Simulation summary

| Compound | Space group | Case | Method | Result |
|---|---|---|---|---|
| Cd<sub>12</sub>S<sub>9</sub>SeTe<sub>2</sub> | P31m | - | PET-OMat-S (machine-learned potential) | formation energy from the elements -0.59 eV atom⁻¹ |
| GaAl | R-3m | Ge substituting for Ga, 1 in 16 | PBEsol | unit cell dimension a 2.887 Å; unit-cell parameter c 14.08 Å; average distance from the dopant site to its 12 nearest neighbors 2.892 Å; relative change in mean atomic volume 0.338 % |